DFT results

Calculations on YbC6 in P63/mmc, no. 194 (-0.75% biaxial strain in the (0001) plane) with GGA-PBEsol yield a N(E) within ~0.4 eV of EF of 0.333 states/eV per atom, a strain energy Es of 2.948 meV atom⁻¹ and a mean in-plane stress (negative in compression) of -6.274 GPa.